formula  symmetry  theory  bulk modulus [GPa]
ZrTaC2  R-3m  r2SCAN  284
Na3LiTeO5  P-1  r2SCAN  65
PbCuAsS3  Pmn21  r2SCAN+rVV10  36
half-Heusler MgNiSb  -  PBEsol  93
La2Al4O9  Pbam  r2SCAN  136
NaYW2O8  I-4  r2SCAN  86
CaLaPt2P2  P-6m2  r2SCAN  107
Ca3WO6  R-3  r2SCAN  118
Hf3ZrN4  R-3m  r2SCAN  276
NbVInC  P63mc  r2SCAN  161
Ti2ON2  P1  r2SCAN+rVV10  237
CaMgGe2O6  C2/c  r2SCAN  106
BaCu2O4  Cmmm  r2SCAN+U  69
BaAu3Bi3  Pmmn  PBEsol  67
BaIn2Te2S2  Cccm  r2SCAN  26
AgAsS  Pnma  r2SCAN+rVV10  57
Zn3BeO4  I-42m  r2SCAN  166
AlGeTe3  P-31m  r2SCAN  21
TiPdSi  Pnma  r2SCAN  179
Sc3MgIn4  I4/mmm  PBEsol  69
LiCrGeO4  Imma  r2SCAN  150
Cu2InTe3  Cc  r2SCAN+rVV10  56
CaBeO2  I-42d  r2SCAN  137
Ba2ThTiO6  P4/mmm  r2SCAN  142